[r²SCAN+U] Ba8LaCr7F40 (space group P1, #1): crystal density = 4.87 g/cm3, decomposition energy ΔE_d (compound minus competing phases) = 27 meV per atom
[r2SCAN] Y2SbSe (space group R-3m, #166): crystal density = 5.85 g/cm3, decomposition energy ΔE_d (compound minus competing phases) = 7 meV per atom, energy of cohesion = 5.04 eV per atom, total density of states (TDOS) at E_F = 0.37 per eV per atom
[r2SCAN] LuPdGa (space group Pnma): crystal density = 10.40 g/cm3, decomposition energy ΔE_d (compound minus competing phases) = -54 meV per atom, energy of cohesion = 4.66 eV per atom, total density of states (TDOS) at E_F = 0.50 per eV per atom
[r²SCAN+U+rVV10] AgVI3 (space group C2/m, #12): crystal density = 5.33 g/cm3, decomposition energy ΔE_d (compound minus competing phases) = 37 meV per atom